TASK gives vacant O site near the boundary between non-crystalline SiO₂ and non-crystalline InGaZnO₄ (a-InGaZnO₄ side, 1.3 Å from interface 1, local coordination 1 Ga + 2 In) (remark: one site in one model; not converged with the cell's size; a lower structure may be missing; the same calculation in HSE06 missed its lab check) a spacing of the (q/q−1) and (q+1/q) charge transition levels, U_eff = ε(q/q−1) − ε(q+1/q), at q = +1 of -1.06 eV.
HISS gives interstitial O in amorphous InGaZnO4 (cooled at 270 K/ps) (at a site where it rests at charge 0 as a peroxide ion, with O bonded to In at 2.17 Å, In at 2.23 Å, In at 2.24 Å, and O bonded to Ga at 1.90 Å, In at 2.25 Å) (remark: a learned potential made the glass; not checked against measurements, and a related check on crystals missed; a single hole may be bound too weakly; one site in one model; a lower form of another sort isn't counted) an effective electron correlation energy (U) of -0.80 eV.